Simulation summary

γ-InSe in R3m, interstitial As; HSE (remark: a lower state may be missing; this method missed its lab check); highest stable charge 1 e; lowest stable charge -1 e
MgO in Fm-3m, Pb on Mg's site; DD-RSH-CAM (remark: a further charge may be stable); highest stable charge 2 e; lowest stable charge 0.00 e
wurtzite CdS in P63mc, Ag on Cd's site; DD-RSH-CAM (remark: a charge may not be stable; a lower state may be missing; a further charge may be stable; this method missed its lab check); highest stable charge 1 e; lowest stable charge -1 e
ZrO2 in P42/nmc, Ca substituting for Zr (Ca_Zr); r2SCAN with HSE06 band edges (remark: a further charge may be stable); highest stable charge 0.00 e; lowest stable charge -2 e
3C-SiC, K substituting for C (K_C); HSE; highest stable charge 4 e; lowest stable charge 0.00 e
2H-WSe2, As interstitial (As_i); r2SCAN+rVV10 with HSE06 band edges (remark: a charge may not be stable; a lower state may be missing; a further charge may be stable); highest stable charge 2 e
rhombohedral BaTiO3 in R3m, B substituting for Ba (B_Ba); DD-RSH-CAM (remark: a further charge may be stable; this method missed its lab check); highest stable charge 1 e; lowest stable charge 0.00 e
ZB InAs, N interstitial (N_i); DD-RSH-CAM (remark: a lower state may be missing; this method missed its lab check); highest stable charge 1 e; lowest stable charge 0.00 e
alpha-Al2O3, Zr substituting for Al (Zr_Al); DD-RSH-CAM (remark: this method missed its lab check); highest stable charge 1 e; lowest stable charge -3 e
Si2CN4 in Aea2, P substituting for Si (P_Si); DD-RSH-CAM (remark: this method missed its lab check); highest stable charge 1 e; lowest stable charge -1 e
rutile SnO2 in P42/mnm, Sc on Sn's site; r2SCAN with HSE06 band edges (remark: a further charge may be stable; this method missed its lab check); highest stable charge 0.00 e; lowest stable charge -1 e
zinc-blende GaAs, Ca substituting for Ga (Ca_Ga); DD-RSH-CAM (remark: this method missed its lab check); highest stable charge 1 e
BiSbTe3 in P2/m, Zr substituting for Bi (Zr_Bi), alloy with ordered site occupancies; r2SCAN+rVV10 with HSE06 band edges (remark: a further charge may be stable; this method missed its lab check); highest stable charge 1 e; lowest stable charge 0.00 e
AlSb in F-43m, interstitial Si; r2SCAN+rVV10 with HSE06 band edges (remark: a lower state may be missing; a further charge may be stable); highest stable charge 2 e
GaAl7N8 in Cm, Na substituting for Al (Na_Al), ordered compound, not a random alloy, Wyckoff site 2a, 4 × N at d_avg = 1.90 Å; r2SCAN with HSE06 band edges (remark: a further charge may be stable); highest stable charge 0.00 e
zinc-blende AlP in F-43m, interstitial Co; DD-RSH-CAM (remark: a lower state may be missing; a further charge may be stable; this method missed its lab check); highest stable charge 2 e; lowest stable charge 0.00 e